First-principles data

When K2Te3 (Pnma) is calculated with r²SCAN+rVV10, the bulk modulus is 18 GPa.

We ran r²SCAN+U on LiFeCrNbO6 (R3, #146) and found that its net magnetization is 0.2 μB/atom.

When YPdGa2 (Cmcm, #63) is calculated with DFT-PBEsol, the theoretical density is 7.76 g/cm^3 and the density of states at the Fermi level is 0.41 per eV per atom.

When KSrBi (F-43m) is calculated with DFT-PBE, the net magnetization is 0.0 μB/atom.